Relaxed structures from a DFT study of Ni(EtCp)2 adsorbed on Al-terminated NiAl(100)

They can include metastable forms and reference structures, such as a clean host or a free molecule. Learned potentials proposed many of the starting structures, and made any amorphous part.

A slab (Al72C14H18Ni55), relaxed in rev-vdW-DF2 with the first 72 atoms held:
159
Lattice="12.2214 0 0 0 12.2214 0 0 0 27.5" pbc="T T F"
Al 2.037 0 6
Al 6.111 0 6
Al 10.184 0 6
Al 0 2.037 6
Al 4.074 2.037 6
Al 8.148 2.037 6
Al 2.037 4.074 6
Al 6.111 4.074 6
Al 10.184 4.074 6
Al 0 6.111 6
Al 4.074 6.111 6
Al 8.148 6.111 6
Al 2.037 8.148 6
Al 6.111 8.148 6
Al 10.184 8.148 6
Al 0 10.184 6
Al 4.074 10.184 6
Al 8.148 10.184 6
Ni 0 0 7.44
Ni 4.074 0 7.44
Ni 8.148 0 7.44
Ni 2.037 2.037 7.44
Ni 6.111 2.037 7.44
Ni 10.184 2.037 7.44
Ni 0 4.074 7.44
Ni 4.074 4.074 7.44
Ni 8.148 4.074 7.44
Ni 2.037 6.111 7.44
Ni 6.111 6.111 7.44
Ni 10.184 6.111 7.44
Ni 0 8.148 7.44
Ni 4.074 8.148 7.44
Ni 8.148 8.148 7.44
Ni 2.037 10.184 7.44
Ni 6.111 10.184 7.44
Ni 10.184 10.184 7.44
Al 2.037 0 8.881
Al 6.111 0 8.881
Al 10.184 0 8.881
Al 0 2.037 8.881
Al 4.074 2.037 8.881
Al 8.148 2.037 8.881
Al 2.037 4.074 8.881
Al 6.111 4.074 8.881
Al 10.184 4.074 8.881
Al 0 6.111 8.881
Al 4.074 6.111 8.881
Al 8.148 6.111 8.881
Al 2.037 8.148 8.881
Al 6.111 8.148 8.881
Al 10.184 8.148 8.881
Al 0 10.184 8.881
Al 4.074 10.184 8.881
Al 8.148 10.184 8.881
Ni 0 0 10.321
Ni 4.074 0 10.321
Ni 8.148 0 10.321
Ni 2.037 2.037 10.321
Ni 6.111 2.037 10.321
Ni 10.184 2.037 10.321
Ni 0 4.074 10.321
Ni 4.074 4.074 10.321
Ni 8.148 4.074 10.321
Ni 2.037 6.111 10.321
Ni 6.111 6.111 10.321
Ni 10.184 6.111 10.321
Ni 0 8.148 10.321
Ni 4.074 8.148 10.321
Ni 8.148 8.148 10.321
Ni 2.037 10.184 10.321
Ni 6.111 10.184 10.321
Ni 10.184 10.184 10.321
Al 10.189 0.009 11.776
Al 4.071 2.021 11.764
Al 8.141 2.036 11.758
Al 12.218 2.049 11.792
Al 2.03 4.081 11.781
Al 6.117 4.066 11.761
Al 10.194 4.081 11.782
Al 0.004 6.106 11.781
Al 4.073 6.109 11.78
Al 8.153 6.114 11.786
Al 6.097 8.138 11.785
Al 2.051 8.154 11.786
Al 10.174 8.153 11.754
Al 0.012 10.206 11.77
Al 4.071 10.172 11.783
Al 8.156 10.18 11.773
Al 2.028 12.212 11.79
Al 6.106 12.22 11.759
Ni 8.122 0.016 13.2
Ni 10.159 2.046 13.226
Ni 2.025 2.051 13.247
Ni 4.103 4.032 13.179
Ni 8.138 4.047 13.206
Ni 0.021 8.154 13.202
Ni 6.143 10.186 13.21
Ni 4.096 12.214 13.229
Ni 12.194 0.031 13.33
Ni 6.11 2.013 13.267
Ni 0.011 4.117 13.33
Ni 2.018 6.143 13.262
Ni 6.117 6.092 13.26
Ni 10.216 6.125 13.269
Ni 4.046 8.114 13.311
Ni 8.105 8.151 13.289
Ni 2.054 10.15 13.335
Ni 10.193 10.22 13.254
Al 10.177 8.174 14.518
Al 2.058 0.014 14.599
Al 10.127 0.03 14.647
Al 4.065 2.027 14.623
Al 8.145 2.036 14.633
Al 2.093 4.092 14.622
Al 6.114 4.055 14.62
Al 10.147 4.078 14.632
Al 4.072 6.036 14.615
Al 8.164 6.076 14.631
Al 4.132 10.188 14.609
Al 8.153 10.217 14.641
Al 12.214 10.168 14.582
Al 6.116 12.197 14.638
Al 12.2 2.077 14.651
Al 12.218 6.149 14.711
Al 6.088 8.141 14.653
Al 2.051 8.129 14.763
C 0.159 6.938 16.604
C 1.443 7.801 16.739
H 2.365 10.63 16.831
H 10.218 7.683 16.858
C 11.293 7.928 16.924
C 11.823 9.294 16.962
H 11.242 10.226 16.969
H 0.154 6.09 17.31
H 2.26 7.292 17.272
C 0.991 9.083 17.354
C 1.939 10.174 17.755
H 8.512 9.193 17.954
H 3.727 8.967 18.084
H 1.381 10.981 18.259
H 6.965 8.616 18.614
C 3.106 9.7 18.621
Ni 11.74 8.605 18.744
C 7.976 8.954 18.887
H 3.754 10.547 18.891
H 8.733 6.936 19.12
H 2.745 9.228 19.547
H 7.873 9.888 19.458
C 8.713 7.88 19.691
H 11.117 6.22 20.125
C 10.12 8.241 20.074
C 11.199 7.297 20.259
H 10.089 10.472 20.3
C 10.638 9.536 20.361
H 8.14 7.66 20.61
C 0.147 8.012 20.637
C 12.025 9.407 20.671
H 1.122 7.583 20.856
H 0.48 10.223 20.917

A slab (Al72C14H18Ni55), relaxed in rev-vdW-DF2 with the first 72 atoms held:
159
Lattice="12.2214 0 0 0 12.2214 0 0 0 27.5" pbc="T T F"
Al 2.037 0 6
Al 6.111 0 6
Al 10.184 0 6
Al 0 2.037 6
Al 4.074 2.037 6
Al 8.148 2.037 6
Al 2.037 4.074 6
Al 6.111 4.074 6
Al 10.184 4.074 6
Al 0 6.111 6
Al 4.074 6.111 6
Al 8.148 6.111 6
Al 2.037 8.148 6
Al 6.111 8.148 6
Al 10.184 8.148 6
Al 0 10.184 6
Al 4.074 10.184 6
Al 8.148 10.184 6
Ni 0 0 7.44
Ni 4.074 0 7.44
Ni 8.148 0 7.44
Ni 2.037 2.037 7.44
Ni 6.111 2.037 7.44
Ni 10.184 2.037 7.44
Ni 0 4.074 7.44
Ni 4.074 4.074 7.44
Ni 8.148 4.074 7.44
Ni 2.037 6.111 7.44
Ni 6.111 6.111 7.44
Ni 10.184 6.111 7.44
Ni 0 8.148 7.44
Ni 4.074 8.148 7.44
Ni 8.148 8.148 7.44
Ni 2.037 10.184 7.44
Ni 6.111 10.184 7.44
Ni 10.184 10.184 7.44
Al 2.037 0 8.881
Al 6.111 0 8.881
Al 10.184 0 8.881
Al 0 2.037 8.881
Al 4.074 2.037 8.881
Al 8.148 2.037 8.881
Al 2.037 4.074 8.881
Al 6.111 4.074 8.881
Al 10.184 4.074 8.881
Al 0 6.111 8.881
Al 4.074 6.111 8.881
Al 8.148 6.111 8.881
Al 2.037 8.148 8.881
Al 6.111 8.148 8.881
Al 10.184 8.148 8.881
Al 0 10.184 8.881
Al 4.074 10.184 8.881
Al 8.148 10.184 8.881
Ni 0 0 10.321
Ni 4.074 0 10.321
Ni 8.148 0 10.321
Ni 2.037 2.037 10.321
Ni 6.111 2.037 10.321
Ni 10.184 2.037 10.321
Ni 0 4.074 10.321
Ni 4.074 4.074 10.321
Ni 8.148 4.074 10.321
Ni 2.037 6.111 10.321
Ni 6.111 6.111 10.321
Ni 10.184 6.111 10.321
Ni 0 8.148 10.321
Ni 4.074 8.148 10.321
Ni 8.148 8.148 10.321
Ni 2.037 10.184 10.321
Ni 6.111 10.184 10.321
Ni 10.184 10.184 10.321
Al 2.044 0.004 11.774
Al 10.179 0.015 11.784
Al 4.064 2.03 11.759
Al 8.16 2.031 11.788
Al 12.205 2.046 11.788
Al 2.041 4.071 11.785
Al 6.113 4.076 11.78
Al 10.183 4.073 11.782
Al 0.007 6.116 11.762
Al 4.082 6.102 11.778
Al 8.143 6.106 11.781
Al 6.111 8.134 11.788
Al 2.03 8.151 11.758
Al 10.182 8.164 11.764
Al -0.001 10.185 11.76
Al 4.077 10.179 11.776
Al 8.14 10.195 11.789
Al 6.119 12.201 11.772
Ni 6.13 2.03 13.214
Ni 2.029 6.143 13.209
Ni 10.213 6.153 13.175
Ni 4.05 8.141 13.214
Ni 2.018 10.171 13.216
Ni 10.209 10.191 13.223
Ni 0.024 12.218 13.203
Ni 8.164 0.043 13.334
Ni 2 2.034 13.289
Ni 10.148 2.068 13.333
Ni 8.129 4.043 13.26
Ni 0.003 4.087 13.267
Ni 4.1 4.058 13.271
Ni 6.123 6.072 13.309
Ni 8.139 8.14 13.259
Ni 0.005 8.17 13.268
Ni 6.088 10.141 13.312
Ni 4.068 12.187 13.264
Al 4.072 2.01 14.537
Al 6.1 -0.001 14.57
Al 2.051 4.111 14.624
Al 10.177 4.154 14.617
Al 0.002 6.129 14.622
Al 4.043 6.112 14.623
Al 8.202 6.096 14.621
Al 2.041 8.149 14.637
Al 10.182 8.157 14.623
Al 0.003 10.208 14.637
Al 8.171 10.182 14.596
Al 2.03 12.195 14.646
Al 10.236 12.211 14.618
Al 12.2 2.035 14.65
Al 6.105 4.052 14.698
Al 6.086 8.101 14.652
Al 4.031 10.151 14.651
Al 8.141 2.057 14.778
C 6.275 3.314 16.6
C 7.537 2.417 16.746
H 4.095 2.628 16.902
C 5.163 2.364 16.962
H 8.694 12.099 16.974
H 5.045 0.078 17.085
C 5.649 0.991 17.077
H 8.37 2.907 17.272
H 6.304 4.185 17.279
C 7.053 1.165 17.402
H 6.795 10.525 17.47
C 8.007 0.085 17.826
H 3.795 4.593 18.017
C 7.371 10.997 18.284
H 8.662 0.495 18.615
H 8.141 10.278 18.598
Ni 5.667 1.806 18.812
H 3.561 6.132 18.871
C 3.693 5.049 19.014
H 6.684 11.16 19.128
H 5.817 5.196 19.418
H 2.769 4.66 19.468
C 4.915 4.764 19.887
H 3.13 2.353 20.092
C 5.172 3.315 20.184
C 4.195 2.252 20.284
C 6.441 2.75 20.504
H 7.386 3.287 20.529
C 4.858 1.059 20.67
H 4.394 0.086 20.815
C 6.253 1.351 20.768
H 4.798 5.298 20.849
H 7.037 0.644 21.033

A slab (Al72C14H18Ni55), relaxed in rev-vdW-DF2 with the first 72 atoms held:
159
Lattice="12.2214 0 0 0 12.2214 0 0 0 27.5" pbc="T T F"
Al 2.037 0 6
Al 6.111 0 6
Al 10.184 0 6
Al 0 2.037 6
Al 4.074 2.037 6
Al 8.148 2.037 6
Al 2.037 4.074 6
Al 6.111 4.074 6
Al 10.184 4.074 6
Al 0 6.111 6
Al 4.074 6.111 6
Al 8.148 6.111 6
Al 2.037 8.148 6
Al 6.111 8.148 6
Al 10.184 8.148 6
Al 0 10.184 6
Al 4.074 10.184 6
Al 8.148 10.184 6
Ni 0 0 7.44
Ni 4.074 0 7.44
Ni 8.148 0 7.44
Ni 2.037 2.037 7.44
Ni 6.111 2.037 7.44
Ni 10.184 2.037 7.44
Ni 0 4.074 7.44
Ni 4.074 4.074 7.44
Ni 8.148 4.074 7.44
Ni 2.037 6.111 7.44
Ni 6.111 6.111 7.44
Ni 10.184 6.111 7.44
Ni 0 8.148 7.44
Ni 4.074 8.148 7.44
Ni 8.148 8.148 7.44
Ni 2.037 10.184 7.44
Ni 6.111 10.184 7.44
Ni 10.184 10.184 7.44
Al 2.037 0 8.881
Al 6.111 0 8.881
Al 10.184 0 8.881
Al 0 2.037 8.881
Al 4.074 2.037 8.881
Al 8.148 2.037 8.881
Al 2.037 4.074 8.881
Al 6.111 4.074 8.881
Al 10.184 4.074 8.881
Al 0 6.111 8.881
Al 4.074 6.111 8.881
Al 8.148 6.111 8.881
Al 2.037 8.148 8.881
Al 6.111 8.148 8.881
Al 10.184 8.148 8.881
Al 0 10.184 8.881
Al 4.074 10.184 8.881
Al 8.148 10.184 8.881
Ni 0 0 10.321
Ni 4.074 0 10.321
Ni 8.148 0 10.321
Ni 2.037 2.037 10.321
Ni 6.111 2.037 10.321
Ni 10.184 2.037 10.321
Ni 0 4.074 10.321
Ni 4.074 4.074 10.321
Ni 8.148 4.074 10.321
Ni 2.037 6.111 10.321
Ni 6.111 6.111 10.321
Ni 10.184 6.111 10.321
Ni 0 8.148 10.321
Ni 4.074 8.148 10.321
Ni 8.148 8.148 10.321
Ni 2.037 10.184 10.321
Ni 6.111 10.184 10.321
Ni 10.184 10.184 10.321
Al 2.039 0.009 11.769
Al 10.187 0 11.763
Al 0.001 2.035 11.763
Al 8.152 2.019 11.764
Al 4.084 2.058 11.788
Al 2.054 4.087 11.785
Al 6.11 4.075 11.784
Al 10.204 4.07 11.764
Al 0.014 6.117 11.79
Al 4.073 6.114 11.793
Al 8.147 6.11 11.783
Al 6.106 8.148 11.791
Al 10.166 8.137 11.787
Al 2.029 8.15 11.783
Al 4.068 10.191 11.782
Al 8.134 10.17 11.782
Al 12.212 10.182 11.769
Al 6.105 12.21 11.788
Ni 12.207 0.013 13.244
Ni 2.033 2.042 13.21
Ni 8.198 4.026 13.171
Ni 0.013 4.056 13.22
Ni 1.99 10.228 13.227
Ni 10.177 10.191 13.206
Ni 8.166 12.212 13.222
Ni 4.069 0.045 13.28
Ni 6.125 2.017 13.275
Ni 10.21 2.012 13.264
Ni 4.101 4.133 13.326
Ni 2.076 6.117 13.305
Ni 6.083 6.135 13.265
Ni 10.207 6.098 13.277
Ni 4.083 8.135 13.274
Ni 8.096 8.123 13.308
Ni 12.176 8.153 13.287
Ni 6.098 10.153 13.296
Al 2.022 0.028 14.633
Al 0.024 2.042 14.637
Al 8.168 2.023 14.626
Al 4.071 2.081 14.642
Al 2.026 4.055 14.635
Al 6.191 4.078 14.604
Al 10.202 4.054 14.625
Al 8.145 6.036 14.599
Al 0.029 6.092 14.639
Al 2.023 8.193 14.58
Al 10.135 8.155 14.646
Al 4.025 10.199 14.582
Al 8.163 10.195 14.632
Al 12.189 10.202 14.634
Al 6.128 12.194 14.639
Al 10.179 12.198 14.637
Al 4.067 6.136 14.786
Al 6.093 8.159 14.751
C 4.601 6.551 16.741
C 5.685 7.67 16.706
H 4.995 5.588 17.111
H 6.664 7.329 17.088
H 2.028 9.753 17.194
C 5.09 8.766 17.525
C 3.535 7.123 17.616
H 5.572 9.742 17.631
H 2.587 6.607 17.799
C 3.688 8.544 17.777
H 3.771 11.389 17.938
C 2.616 9.544 18.114
H 7.1 5.282 18.222
H 8.822 5.199 18.651
C 3.135 10.868 18.672
H 1.906 9.078 18.817
H 2.3 11.539 18.919
C 7.813 5.354 19.058
H 8.017 7.511 19.068
Ni 4.681 7.696 19.198
H 3.732 10.705 19.582
H 7.599 4.526 19.75
C 7.711 6.707 19.762
H 5.224 5.085 20.2
C 6.348 7.024 20.309
C 5.247 6.136 20.477
H 8.444 6.741 20.589
C 5.914 8.315 20.781
H 6.523 9.218 20.778
C 4.154 6.867 21.065
H 3.179 6.456 21.317
C 4.583 8.205 21.284
H 3.992 9.007 21.718

A slab (Al72C14H18Ni55), relaxed in rev-vdW-DF2 with the first 72 atoms held:
159
Lattice="12.2214 0 0 0 12.2214 0 0 0 27.5" pbc="T T F"
Al 2.037 0 6
Al 6.111 0 6
Al 10.184 0 6
Al 0 2.037 6
Al 4.074 2.037 6
Al 8.148 2.037 6
Al 2.037 4.074 6
Al 6.111 4.074 6
Al 10.184 4.074 6
Al 0 6.111 6
Al 4.074 6.111 6
Al 8.148 6.111 6
Al 2.037 8.148 6
Al 6.111 8.148 6
Al 10.184 8.148 6
Al 0 10.184 6
Al 4.074 10.184 6
Al 8.148 10.184 6
Ni 0 0 7.44
Ni 4.074 0 7.44
Ni 8.148 0 7.44
Ni 2.037 2.037 7.44
Ni 6.111 2.037 7.44
Ni 10.184 2.037 7.44
Ni 0 4.074 7.44
Ni 4.074 4.074 7.44
Ni 8.148 4.074 7.44
Ni 2.037 6.111 7.44
Ni 6.111 6.111 7.44
Ni 10.184 6.111 7.44
Ni 0 8.148 7.44
Ni 4.074 8.148 7.44
Ni 8.148 8.148 7.44
Ni 2.037 10.184 7.44
Ni 6.111 10.184 7.44
Ni 10.184 10.184 7.44
Al 2.037 0 8.881
Al 6.111 0 8.881
Al 10.184 0 8.881
Al 0 2.037 8.881
Al 4.074 2.037 8.881
Al 8.148 2.037 8.881
Al 2.037 4.074 8.881
Al 6.111 4.074 8.881
Al 10.184 4.074 8.881
Al 0 6.111 8.881
Al 4.074 6.111 8.881
Al 8.148 6.111 8.881
Al 2.037 8.148 8.881
Al 6.111 8.148 8.881
Al 10.184 8.148 8.881
Al 0 10.184 8.881
Al 4.074 10.184 8.881
Al 8.148 10.184 8.881
Ni 0 0 10.321
Ni 4.074 0 10.321
Ni 8.148 0 10.321
Ni 2.037 2.037 10.321
Ni 6.111 2.037 10.321
Ni 10.184 2.037 10.321
Ni 0 4.074 10.321
Ni 4.074 4.074 10.321
Ni 8.148 4.074 10.321
Ni 2.037 6.111 10.321
Ni 6.111 6.111 10.321
Ni 10.184 6.111 10.321
Ni 0 8.148 10.321
Ni 4.074 8.148 10.321
Ni 8.148 8.148 10.321
Ni 2.037 10.184 10.321
Ni 6.111 10.184 10.321
Ni 10.184 10.184 10.321
Al 6.104 0.007 11.76
Al 0.003 2.026 11.792
Al 4.081 2.038 11.758
Al 8.151 2.053 11.764
Al 2.032 4.064 11.776
Al 6.116 4.075 11.759
Al 10.194 4.082 11.79
Al 4.066 6.116 11.773
Al 8.15 6.123 11.783
Al 12.209 6.089 11.769
Al 2.048 8.143 11.753
Al 10.17 8.141 11.785
Al 6.125 8.156 11.785
Al 4.068 10.181 11.785
Al 8.149 10.186 11.78
Al 12.217 10.191 11.78
Al 2.027 12.215 11.781
Al 10.191 12.214 11.781
Ni 4.084 0.027 13.204
Ni 8.118 0.041 13.18
Ni 2.063 2.028 13.227
Ni 10.197 2.022 13.246
Ni 4.099 4.057 13.198
Ni 8.126 4.08 13.228
Ni 2.027 6.077 13.25
Ni 6.078 6.109 13.212
Ni 12.2 8.142 13.199
Ni 6.112 2.06 13.267
Ni 0.028 4.045 13.332
Ni 10.168 6.145 13.335
Ni 4.118 8.144 13.291
Ni 8.176 8.18 13.311
Ni 2.006 10.171 13.266
Ni 6.105 10.203 13.259
Ni 10.203 10.152 13.263
Ni 12.211 12.18 13.33
Al 2.045 8.122 14.514
Al 6.108 0.018 14.621
Al 4.077 2.038 14.633
Al 8.157 2.046 14.623
Al 2.096 4.046 14.647
Al 6.105 4.097 14.638
Al 10.163 4.059 14.598
Al 0.008 6.13 14.581
Al 4.066 6.077 14.642
Al 8.09 6.106 14.609
Al 4.058 10.221 14.631
Al 8.149 10.259 14.617
Al 2.075 12.216 14.632
Al 10.129 12.204 14.622
Al 0.022 1.997 14.651
Al 6.134 8.154 14.652
Al 0.004 10.146 14.708
Al 10.171 8.166 14.762
C 12.069 9.352 16.599
C 10.785 8.488 16.738
H 9.865 5.658 16.821
H 2.011 8.604 16.838
H 0.987 6.061 16.945
C 0.404 6.992 16.937
C 0.936 8.359 16.907
C 11.239 7.203 17.345
H 9.971 8.994 17.276
H 12.079 10.196 17.309
C 10.294 6.111 17.746
H 3.802 7.294 17.924
H 8.51 7.322 18.088
H 10.853 5.302 18.245
H 5.283 8.054 18.547
C 9.127 6.58 18.617
Ni 0.509 7.668 18.724
C 4.318 7.618 18.843
H 8.476 5.733 18.876
H 3.362 9.554 19.037
H 4.527 6.716 19.438
H 9.49 7.039 19.548
C 3.479 8.629 19.627
C 2.118 8.136 20.028
H 2.353 5.91 20.188
H 0.949 10.059 20.167
C 1.724 6.791 20.29
C 0.967 8.976 20.267
H 4.03 8.927 20.538
C 0.341 6.786 20.635
C 12.096 8.147 20.645
H 11.966 5.908 20.873
H 11.093 8.481 20.898
